DFT (r2SCAN) gives a Ga atom (neighbours O at 1.87, 1.90, 1.98, 2.00 and 2.09 Å; nearest metal In at 3.08 Å; 2.7 Å from the defect) at interstitial H (charge +1; as a hydroxyl; nearest metals Ga at 2.3 Å, In at 2.4 Å, In at 2.6 Å, Ga at 2.7 Å and In at 2.9 Å) in amorphous In-Ga oxide (In:Ga = 1:2) (remark: such values missed their lab check; a learned potential made the glass) a quadrupole coupling C_Q of ⁷¹Ga of 12.3 MHz and a field-gradient asymmetry η of 0.50.
LAK on r2SCAN geometries predicts that a Ga atom (with a share of the trapped electrons; neighbours O at 1.85, 1.91 and 1.92 Å; nearest metal Ga at 2.42 Å; 1.53 Å from the defect) at an O vacancy (charge 0; the missing O was bonded to 3 Ga; nearest metals Ga at 1.5 Å, Ga at 1.6 Å, Ga at 2.3 Å, In at 3.5 Å and Ga at 3.7 Å) in amorphous indium gallium oxide with an atomic In:Ga ratio of 1:5 (remark: such values missed their lab check; a learned potential made the glass) has a quadrupole coupling C_Q of ⁷¹Ga of 25.4 MHz and a field-gradient asymmetry η of 0.68.
HSE06 on r2SCAN geometries gives a Ga atom (bonded to 4 O at 1.84 to 1.89 Å) (the lower in coupling of 2 such) in amorphous gallium zinc oxide with an atomic Ga:Zn ratio of 1:1 (defect-free, quenched sample 4) (remark: such values missed their lab check; a learned potential made the glass) a quadrupole coupling C_Q of ⁷¹Ga of -10.6 MHz.
LAK on r2SCAN geometries predicts that a Ga atom (bonded to 5 O; 2.52 Å from the defect) at interstitial H (charge -1; as a hydroxyl; nearest metals Ga at 2.5 Å, Ga at 2.5 Å, Ga at 2.8 Å, In at 2.8 Å and In at 3.0 Å) in amorphous In-Ga-Zn oxide (In:Ga:Zn = 1:2:1) (remark: such values missed their lab check; a learned potential made the glass; it may ionize in a larger cell; metals trap two of the electrons, and in HSE06 such forms are almost never as stable as charge +1; includes a lasting rearrangement of the glass) has a quadrupole coupling C_Q of ⁷¹Ga of 23.8 MHz.
HSE06 on r2SCAN geometries gives a Ga atom (bonded to 5 O; 4.00 Å from the defect) at an O vacancy holding one H (charge -1; as H on metal; the missing O was bonded to 3 Ga; nearest metals Ga at 1.4 Å, Ga at 1.5 Å, Ga at 2.6 Å, Ga at 2.8 Å and Ga at 3.4 Å) in Ga₂O₃ in the amorphous state (remark: such values missed their lab check; a learned potential made the glass; the structure isn't a minimum in HSE06; metals trap two of the electrons) a quadrupole coupling C_Q of ⁷¹Ga of -17.0 MHz.
HSE06 on r2SCAN geometries gives a Ga atom (bonded to 4 O at 1.82 to 1.87 Å) in amorphous gallium zinc oxide with an atomic Ga:Zn ratio of 2:1 (defect-free, quenched sample 8) (remark: such values missed their lab check; a learned potential made the glass) a quadrupole coupling C_Q of ⁷¹Ga of -15.0 MHz.
DFT (r2SCAN) predicts that a Ga atom (bonded to 4 O; 2.74 Å from the defect) at interstitial H (charge +1; as a hydroxyl; nearest metals Ga at 2.4 Å, Ga at 2.5 Å, Ga at 2.7 Å, Ga at 3.1 Å and Ga at 3.4 Å) in amorphous gallium zinc oxide with an atomic Ga:Zn ratio of 5:1 (remark: such values missed their lab check; a learned potential made the glass; includes a lasting rearrangement of the glass; the sign means little, as η is near 1) has a quadrupole coupling C_Q of ⁷¹Ga of -15.7 MHz and a field-gradient asymmetry η of 0.94.
LAK on r2SCAN geometries predicts that a Ga atom (bonded to 5 O; 3.52 Å from the defect) at an O vacancy (charge 0; the missing O was bonded to 2 In and 2 Ga; nearest metals Ga at 1.6 Å, In at 2.1 Å, Ga at 2.2 Å, In at 2.4 Å and Ga at 3.4 Å) in amorphous In-Ga oxide (In:Ga = 2:1) (remark: such values missed their lab check; a learned potential made the glass; the structure isn't a minimum in HSE06) has a quadrupole coupling C_Q of ⁷¹Ga of -15.5 MHz.
HSE06 on r2SCAN geometries predicts that a Ga atom (bonded to 4 O; 3.13 Å from the defect) at interstitial H (charge -1; as a hydroxyl; nearest metals Ga at 2.5 Å, In at 2.7 Å, Ga at 2.9 Å, In at 2.9 Å and Ga at 3.1 Å) in amorphous In-Ga-Zn oxide (In:Ga:Zn = 2:3:1) (remark: such values missed their lab check; a learned potential made the glass; metals trap two of the electrons, and in HSE06 such forms are almost never as stable as charge +1) has a quadrupole coupling C_Q of ⁷¹Ga of 20.8 MHz.
LAK on r2SCAN geometries predicts that a Ga atom (neighbours O at 1.82, 1.87 and 1.90 Å; H at 1.65 Å; nearest metal In at 3.23 Å; 1.65 Å from the defect) at an O vacancy holding two H (charge +2; as one H on metal and a hydroxyl; the missing O was bonded to 2 In, 1 Ga and 1 Zn; nearest metals Zn at 1.8 Å, Ga at 1.9 Å, In at 2.8 Å, In at 2.8 Å and In at 3.2 Å) in a-InGaZnO (In:Ga:Zn = 3:2:1) (remark: such values missed their lab check; a learned potential made the glass) has a quadrupole coupling C_Q of ⁷¹Ga of -16.6 MHz and a field-gradient asymmetry η of 0.27.
HSE06 on r2SCAN geometries gives a Ga atom (bonded to 4 O; 2.76 Å from the defect) at interstitial H (charge -1; as a hydroxyl; nearest metals Ga at 2.4 Å, Zn at 2.5 Å, Ga at 2.8 Å, In at 2.8 Å and Zn at 3.0 Å) in a-InGaZnO (In:Ga:Zn = 1:4:1) (remark: such values missed their lab check; a learned potential made the glass; metals trap two of the electrons, and in HSE06 such forms are almost never as stable as charge +1) a quadrupole coupling C_Q of ⁷¹Ga of 19.9 MHz.
LAK on r2SCAN geometries predicts that a Ga atom (bonded to 4 O; 2.59 Å from the defect) at interstitial H (charge +1; as a hydroxyl; nearest metals Zn at 2.3 Å, Zn at 2.5 Å, Ga at 2.6 Å, Zn at 2.8 Å and Zn at 2.9 Å) in amorphous gallium zinc oxide with an atomic Ga:Zn ratio of 1:2 (remark: such values missed their lab check; a learned potential made the glass) has a quadrupole coupling C_Q of ⁷¹Ga of 17.3 MHz.